DFT-PBEsol predicts that a 3-atom Pd cluster on bare AlN(10-10) (unreacted with the surface) (remark: the same calculation in r2SCAN+rVV10 missed its lab check) has an energy of the heaped or upright form less the flat-lying form of 1.39 eV.

DFT-PBEsol predicts that a 3-atom Ir cluster on bare GaN(10-10) (unreacted with the surface) (remark: the same calculation in r2SCAN+rVV10 missed its lab check) has an energy of the heaped or upright form less the flat-lying form of 1.17 eV.

RPBE gives a 2-atom W cluster on TiN(111), with a full layer of O in the places of the next N, and H on one O in three (before reaction with the surface) (remark: the same calculation in r2SCAN+rVV10 missed its lab check; rests on an intact structure that is metastable against reacting with the surface; an idealized termination) an energy of the heaped or upright form less the flat-lying form of 0.16 eV.

rev-vdW-DF2 predicts that a 3-atom Mo cluster on hydroxylated α-Al2O3(0001), with 15.3 bridging OH per nm² (before reaction with the surface) (remark: the same calculation in r2SCAN+rVV10 missed its lab check; the flat form isn't level) has an energy of the heaped or upright form less the flat-lying form of -0.05 eV.

r²SCAN+rVV10 gives Au_4 on monolayer h-BN (before reaction with the surface) (remark: this method missed its lab check; the flat form may be barely stable, or a saddle) an energy of the heaped or upright form less the flat-lying form of -0.60 eV.

DFT-PBEsol gives a supported Au_2 cluster on the θ-TaN(0001) surface with a complete NH layer in the next N positions (before reaction with the surface) (remark: the same calculation in r2SCAN+rVV10 missed its lab check; an idealized termination) an energy of the heaped or upright form less the flat-lying form of -0.38 eV.

DFT-PBEsol predicts that a cluster of 5 silver atoms on the ruthenium (0001) surface with a quarter monolayer of oxygen ordered (2×2) in hcp hollow sites (before reaction with the surface) (remark: the same calculation in r2SCAN+rVV10 missed its lab check; a larger cell may hold a lower, longer shape) has an energy of the heaped or upright form less the flat-lying form of 0.35 eV.

HSE06+D3(BJ)//r²SCAN+rVV10 gives Cu_2 on ML 1T-PtSe2 (before reaction with the surface) (remark: the same calculation in r2SCAN+rVV10 missed its lab check) an energy of the heaped or upright form less the flat-lying form of 0.49 eV.

r²SCAN+rVV10 predicts that a 2-atom Co cluster on monolayer WSe2 (unreacted with the surface) (remark: this method missed its lab check; an atom lies within the surface; rests on an intact structure that is metastable against reacting with the surface; the flat form isn't level) has an energy of the heaped or upright form less the flat-lying form of 0.43 eV.

RPBE predicts that Pt_3 on clean ZrN(100) (before reaction with the surface) (remark: the same calculation in r2SCAN+rVV10 missed its lab check; the program warned about an electronic state) has an energy of the heaped or upright form less the flat-lying form of 0.35 eV.

r²SCAN+rVV10 predicts that Co_4/α-cristobalite SiO2(101), F coverage 4.9 per nm² (before reaction with the surface) (remark: this method missed its lab check; rests on an intact structure that is metastable against reacting with the surface; the flat form isn't level) has an energy of the heaped or upright form less the flat-lying form of -0.27 eV.

rev-vdW-DF2 gives 5-atom W cluster on a free-standing MoS2 monolayer with 1/16 of the top-layer S atoms removed (before reaction with the surface) (remark: the same calculation in r2SCAN+rVV10 missed its lab check; rests on an intact structure that is metastable against reacting with the surface; the flat form isn't level) an energy of the heaped or upright form less the flat-lying form of -2.46 eV.